[Stillinger-Weber (force field)] monoclinic CdZn5Te3Se3 (space group Cm): bulk modulus = 66 GPa
[DFT (PBEsol)] α-Ga2O3 (space group R-3c), (0001) slab, 6.7 Å thick film: ionization potential = 7.21 eV